compound & space group & system & method & remark & result \\
\hline
Ta3W4Mo & P4/mmm & (110) surface, 6.8 Å film & r²SCAN+SOC & - & vacuum work function 4.81 eV \\
tungsten ditelluride & - & S_Te center in a sheet, site fraction 1/24 & revTPSS & doubtful & EA 3.83 eV \\
Sc5GeS5 & C2/m, No. 12 & - & HSE06 & - & electronic DOS in a window of about ±0.4 eV centered on the Fermi energy 0.181 states/eV per atom \\
ruthenium monohydride & Fm-3m, No. 225 & - & HSE06 & - & calculated band gap 0.00 eV \\
Ni2AuInSb & P3m1, No. 156 & (11-20) surface, d_slab = 4.2 Å & r²SCAN+rVV10 & doubtful & electronic DOS in a window of about ±0.2 eV centered on the Fermi energy 0.780 states/eV per atom \\
Sc3Pd2Ge4 & C2/m & neutral H interstitial, 27-atom cell, from the pure elements & PET-MAD-S 1.6 (machine-learned potential) & - & formation enthalpy 0.51 eV \\
Fr2LiInCl6 & Fm-3m, No. 225 & neutral Vac_Li center, 40-atom supercell, elemental reference states & HSE06 & doubtful: it includes the strain energy of another functional's geometry & formation enthalpy 5.17 eV \\
GeSi13 & C2, No. 5 & - & HISS+SOC & - & calculated maximum gap around the Fermi energy 1.383 eV; calculated energy gap between occupied and unoccupied states 1.383 eV \\
Sc3Ir2Cu & P2/m, No. 10 & - & SevenNet-0 (machine-learned potential) & - & atomic volume 17.2 Å³/atom \\
Sr2Cu4AsSb3 & P-4m2, No. 115 & neutral Sb_Cu center (site 2 of 3), supercell of 30 atoms & HSE06 & - & electronic DOS in a window of about ±0.4 eV centered on the Fermi energy 0.212 states/eV per atom \\
Au2In3Sn & P-4m2, No. 115 & - & PBEsol & - & electronic DOS in a window of about ±0.4 eV centered on the Fermi energy 0.344 states/eV per atom \\
Ti6CoNi5 & C2/m, No. 12 & - & MACE-MPA-0 (machine-learned potential) & - & Debye characteristic temperature from elastic data 334.6 K \\
Sc3Se & Cmcm, No. 63 & (001) surface, d_slab = 16.9 Å & HSE06 & - & calculated band gap 0.00 eV \\
IrNiO4 & I4_1md, No. 109 & (110) surface, d_slab = 4.4 Å & r2SCAN & doubtful: the cell isn't fully relaxed & magnetic moment per atom 0.50 μB per atom \\
Pb4S2SeTe & C2/m, No. 12 & (100) surface, d_slab = 21.1 Å & r2SCAN & - & mean NN distance 2.883 Å; slab thickness between the outermost nuclei 20.99 Å; smallest interatomic separation 2.599 Å \\
Sc4PdGa3 & Pmm2, No. 25 & neutral Sc_Ga center (site 2 of 3), 32-atom supercell, elemental reference states & LDA & doubtful: it includes the strain energy of another functional's geometry & formation enthalpy 1.51 eV \\
VPtSSe3 & Cm, No. 8 & - & r²SCAN+D3(BJ) & - & magnetic moment per atom 0.17 μB per atom \\
Mo2IrNiGe2 & P-4m2, No. 115 & - & r2SCAN & - & formation energy from the elements -0.04 eV atom⁻¹ \\
Hf3TiBr10I2 & Cm, No. 8 & - & r²SCAN+D3(BJ) & - & mass density 5.306 g/cc; mean NN distance 2.672 Å; lattice constant a 14.37 Å; b lattice parameter 11.65 Å; cell parameter along the c axis 6.999 Å; conventional-cell β 119.1 degrees \\
AuTlBr4 & C2/m, No. 12 & free-standing 2D crystal, 3L & HISS+SOC & - & calculated min. direct gap 2.184 eV \\
TiNiSnS3 & P2_1/m, No. 11 & free-standing 2D crystal, 1 ML & rVV10 & - & formation energy from the elements -0.76 eV atom⁻¹ \\
Sr2ZnPBi & Cmc2_1, No. 36 & - & MACE-MPA-0+D3(BJ) (machine-learned potential) & - & Hill shear modulus 22.40 GPa; Young's modulus E in the Hill approximation 57.15 GPa; Poisson's ratio (Voigt–Reuss–Hill average) 0.276 \\
LaRhPdSbAs & P4/nmm & (100) surface, 13.4 Å film & HSE06 & - & electronic DOS in a window of about ±0.2 eV centered on the Fermi energy 0.411 states/eV per atom \\
La2MnPt3As4 & P-4m2, No. 115 & - & PBEsol & not the ground state & electronic DOS in a window of about ±0.4 eV centered on the Fermi energy 0.507 states/eV per atom; spin polarization near EF -32.91 %; largest on-site spin moment 3.371 μB \\
SrZnGa2Sn & Imm2, No. 44 & (100) surface, d_slab = 6.7 Å & r²SCAN+SOC & doubtful & electronic DOS in a window of about ±0.2 eV centered on the Fermi energy 0.484 states/eV per atom \\
HfNbSn2S8 & - & free-standing 2D crystal & r2SCAN & - & vacuum work function 5.76 eV \\
TiCuAl4 & I4/mmm, No. 139 & Zr_Ti center, site fraction 1/4 & r2SCAN & - & electronic DOS in a window of about ±0.4 eV centered on the Fermi energy 0.742 states/eV per atom \\
MgCd2HgTe4 & P3m1, No. 156 & neutral Vac_Mg center, 32-atom supercell, elemental reference states & MACE-MPA-0 (machine-learned potential) & - & formation enthalpy 2.37 eV \\
HfMoO4 & I4_1/amd, No. 141 & (110) surface, d_slab = 3.5 Å & r²SCAN+D3(BJ)-ATM & - & EA 2.79 eV \\
Ba3CrN3 & P63/m & O substituting for N, 1 in 12 & r2SCAN & - & substitutional energy -2.77 eV \\
NbWCo4 & F-43m, No. 216 & - & HSE06 & - & magnetic moment per atom 1.35 μB per atom \\
PuNiC2 & Amm2, No. 38 & - & TM & doubtful: the average over energy may be far from the value at the Fermi level itself, and can even change the other way & electronic DOS in a window of about ±0.4 eV centered on the Fermi energy 1.190 states/eV per atom \\